DFT results

gas-phase ligand exchange Cu(acac)2 + SiH(CH3)3 → CuH(acac) + Si(CH3)3(OC(CH3)(CHC(CH3)(O))), acac: acetylacetonate | PBE0-D3(BJ)//ωB97X-D3(BJ) (remark: not checked against measurements) | heat of reaction ΔH at 298 K 99.6 kJ/mol
otherwise clean GaAs(001)-β2(2×4), reaction In(CH3)2* → InCH3* + CH3* (decomposition of an adsorbed fragment; the group's CH3 moves to a surface As atom that is bonded to its site, and its In atom bonds to a surface As atom that is two bonds from its site) at a threefold atom at the trench's edge and the dimer atom that it bears (Ga-CH3 and As-In(CH3)2), 2.55 nm² cell | r2SCAN+rVV10 (remark: not checked against measurements; the surface rearranged as it relaxed) | ΔE to the best-site product found -0.19 eV
amorphous Ga-Zn oxide (Ga:Zn = 2:1), Ga atom (bonded to 4 O; 3.89 Å from the defect) at interstitial H (charge -1; as H on metal; nearest metals Ga at 1.6 Å, Zn at 2.1 Å, Ga at 2.3 Å, Ga at 2.9 Å and Ga at 3.1 Å) | r²SCAN (remark: not checked against measurements; a learned potential made the glass; usually not the lowest form at this charge; includes a lasting rearrangement of the glass; without the cell's charged background, about 0.2 eV higher per unit of positive charge; with the core hole its sign may differ) | ΔE$_B$(Ga 1s, initial state) with respect to the pristine-film Ga average -0.12 eV | Ga 1s BE shift (initial state only, same atom, defective minus pristine) 0.04 eV
O interstitial defect near the interface between SiO$_2$ and the underlying Si$_3$N$_4$, on the a-Si$_3$N$_4$ side, 1.5 Å from interface 2, bonds to Si: 3 at charge +2, 2 at charge -2 | HSE (remark: one site in one model; the defect moves or rebonds away from this site; this method missed its lab check) | isotropic 14N hyperfine parameter at the most spin-polarized atom in charge state +1 38.9 MHz
clean GaP(110), etch step CCl4(g) → CCl3 (near the surface, with no covalent bond to it) + Cl (on 1 Ga) (CCl4 breaking its C-Cl bond), 1.25 nm² surface cell | transition-state theory on r2SCAN+rVV10 (remark: not checked against measurements) | log10 of the reaction rate per free site (s⁻¹) from the gas at 1 Torr and 25 °C 1.5 | log10 of the reaction rate per free site (s⁻¹) from the gas at 1 Torr and 250 °C 1.9 | log10 of the reaction rate per free site (s⁻¹) from the gas at 1 Torr and 600 °C 2.3 | log10 of the rate constant (s⁻¹) from the adsorbed state at 25 °C 5.2 | log10 of the rate constant (s⁻¹) from the adsorbed state at 250 °C 8.5 | log10 of the rate constant (s⁻¹) from the adsorbed state at 600 °C 10.3
alpha-quartz SiO2 (P3221), Hf on Si's site next to S on O's site, charge -1, spin 1/2, about C1 symmetry, nucleus: S with 1 Si at 2.06 Å and 1 Hf at 2.42 Å, part of the defect, 2.42 Å from the atom with the most spin | HSE (remark: this charge is never the stable one) | C$_Q$(³³S) -14.7 MHz | EFG asymmetry parameter η 0.05 | atomic spin population (Voronoi partitioning) 0.117 electrons | integrated s spin density inside the atomic PAW sphere 0.004 electrons | PAW-sphere p spin population of the atom 0.065 electrons | d-orbital spin population in the atom's PAW sphere 0.007 electrons
amorphous In-Ga-Zn oxide (In:Ga:Zn = 3:1:1), In atom (bonded to 5 O; 3.78 Å from the defect) at interstitial H (charge +1; as a hydroxyl; nearest metals Ga at 2.4 Å, In at 2.6 Å, In at 2.7 Å, Zn at 2.8 Å and In at 3.0 Å) | r²SCAN (remark: such values missed their lab check, which had only other elements; a learned potential made the glass) | ¹¹⁵In C_Q -322 MHz | EFG asymmetry parameter η 0.48
H$_3$PO$_4$-promoted aqueous-phase hydrolysis of the Si-Ge linkage in the Si(GeH$_3$)$_3$-GeH$_3$ cluster representing SiGe, adduct-free direct pathway, 1 M etchant, 3 added explicit waters | PBE0-D3(BJ)/SMD//B3LYP-D4 (remark: this method missed its lab check) | Gibbs free energy of association of the separated reactants into the reactant complex at 25 °C 35.9 kJ/mol | Gibbs free energy of the intermediate (bond cleaved, new group on the central atom) relative to the separated reactants at 25 °C 124.4 kJ/mol | Gibbs free energy change from the isolated reactants to the second transition state (involving 2 H transfers) at 25 °C 124.3 kJ/mol | ΔG(separated reactants → product complex) at 25 °C 15.8 kJ/mol
3C-silicon carbide (F-43m), B-B pair (BC–BC), 3C polytype, charge +1, spin 1/2, about Cs symmetry, nucleus: Si with 3 C at 1.86 to 1.90 Å and 1 B at 2.14 Å, 2.14 Å from the atom with the most spin, mean of 2 alike | PBEsol on HSE06 geometries (remark: probably depends on the cell's size) | atomic spin population (Voronoi partitioning) 0.017 electrons
Ge(111) with a monolayer of H (one on each outermost Ge atom), etch step (*Ge)GeF3 + HCl(g) → *GeH + GeClF3(g) (HCl breaking the last Ge-Ge back bond; once the site has reacted with 2 HF), 1.25 nm² surface cell | RPBE//r2SCAN+rVV10 (remark: r2SCAN+rVV10 missed its lab check on barriers; may include the relief of strain in an etched pit) | reverse activation energy relative to the adsorbed products 1.59 eV
amorphous In-Zn oxide (In:Zn = 1:3), O atom (bonded to 1 In and 3 Zn; 2.92 Å from the defect) at two interstitial H from a split H2 (charge 0; as one H on metal and a hydroxyl; the metals nearest to either H are Zn at 1.6 Å, Zn at 2.3 Å, Zn at 2.4 Å, Zn at 2.4 Å and Zn at 2.6 Å) | r²SCAN (remark: not checked against measurements; a learned potential made the glass; with the core hole its sign may differ) | ΔE$_B$(O 1s, initial state) with respect to the pristine-film O average 0.84 eV | O 1s BE shift (initial state only, same atom, defective minus pristine) -0.08 eV
amorphous HfO2 with 6.7 OH per nm², Ti atom (bonded to 4 I, and to 2 O of the surface) of intact adsorbed TiI4, coverage 0.84 per nm² | PBEsol ΔSCF on r2SCAN+rVV10 geometries (remark: its lab check passed, but had no case like this; one small patch, and a learned potential made the glass; its calibration, in a metal, may not carry over; less sure, as electrons probably drifted into a level that the hole pulls down; less sure for a transition metal in a compound) | Ti 2p3/2 BE (vs. E$_{vac}$ of the adsorbate-free surface, one-point calibration to experiment) 461.41 eV